Computed values

r2SCAN, with independent particles predicts that TmCu4Ag (space group F-43m, No. 216) has a film's extinction coefficient k at 248 nm of 1.95 and a film's refractive index n at 248 nm of 1.45. HSE06 predicts that ordered Ta0.5Nb0.5O2 (space group C2/m, No. 12) has a largest atomic moment of 0.34 μB, a magnetisation of 0.00 T and a lead of parallel spins over the best other order of -6.8 meV per magnetic atom. r2SCAN predicts that KBa2Bi3O9 (space group P-3m1) has a root-mean-square Fermi velocity of 9.58 10⁵ m/s. r2SCAN gives the (10-13) surface plane of MoIr3 (space group P6_3/mmc, No. 194) a work function of 4.89 eV. AMSET without the carriers' screening of phonons (r2SCAN's bands fitted to HSE06's, with spin-orbit coupling) gives Cd5TeS4 (space group I-4m2) a mobility of electrons at 600 K by AMSET of 102 cm²/(V s), a peak power factor with electrons at 600 K by AMSET of 3.5 μW/(cm K²), a Seebeck coefficient with 10¹⁹ electrons per cm³ at 600 K by AMSET of -165 μV/K, a peak figure of merit with electrons at 600 K for an assumed lattice of 0.18, a mobility of electrons at 600 K by AMSET along the second-best axis of 103 cm²/(V s) and a rate at which polar phonons scatter electrons in the pure crystal at 600 K of 98.9 per ps. r2SCAN+rVV10 predicts that InSb2Te (space group P-3m1, No. 164) has a volume of 34.0 Å³ per atom. Ziman's formula (on r2SCAN's electron-phonon coupling, with PBEsol's spin-orbit correction) gives Ta3Sb (space group Pm-3n) a rise of the phonon-limited resistivity with temperature at 300 K in r2SCAN, with any correction for spin-orbit coupling of 0.355 % per K. r2SCAN predicts that Ba(BF4)F (space group Pmn21) has a volume of 13.6 Å³ per atom. Boltzmann equation in r2SCAN+U predicts that CaCu6O8 (space group Fm-3m) (temperature: 300) (remark: without scattering by electrons or spins; metallic, and in good metals electrons carry most of the heat; the lattice part leaves out scattering by electrons, so may be too high) has a mean lattice thermal conductivity in r2SCAN+U at 300 K of 20.13 W/(m K), a lattice thermal conductivity in its worst direction at 300 K by the Boltzmann equation in r2SCAN+U of 20.13 W/(m K) and a ratio of the best direction's lattice thermal conductivity to the worst's at 300 K by the Boltzmann equation in r2SCAN+U of 1.00. DD-r2SCANH with spin-orbit coupling gives pyrite-type GeN2 an excess of the least direct gap over the band gap by DD-r2SCANH of 0.51 eV. r2SCAN gives Th2Se3 (space group Pnma, No. 62) a density of 8.79 g/cm³, an energy above competing phases of -12 meV/atom, a cohesive energy of 5.85 eV/atom and a states at Fermi level of 0.47 per eV per atom. ensemble Monte Carlo (on r2SCAN's valleys corrected by HSE06) gives AgZn2GaS4 (space group I-42m) a mean velocity of electrons over their first 50 nm at 100 kV/cm of 2.34 10⁷ cm/s and a drift velocity of electrons at 100 kV/cm of 1.48 10⁷ cm/s.